First-principles data

DFT (PBEsol) gives ordered CdSe0.5Te0.5 (R3m, no. 160) a transverse wave speed c_T in a polycrystalline solid of 1.590 km/s and a Debye temperature derived from elastic moduli of 169.3 K.
PBE+D3 gives LiSbSe2 (R-3m, no. 166) an elastic tensor component C13 of 24.06 GPa, an elastic tensor component C33 of 65.30 GPa, an elastic tensor component C44 of 25.02 GPa, a ν (Hill average) of 0.237, a polycrystalline longitudinal sound velocity of 3.936 km/s and a transverse wave speed c_T in a polycrystalline solid of 2.309 km/s.